DFT results

At the r²SCAN level, B substituting for Si at the Σ9 (221)[1-10] symmetric tilt grain boundary in diamond-cubic Si (substitutional on Si, 1.2 Å off the boundary plane, supercell charge -1, area per solute 1.33 nm²) (remark: not checked against measurements; no finite-size charge correction) shows a solute binding energy relative to a substitutional site in bulk Si, negative if bound of -0.15 eV.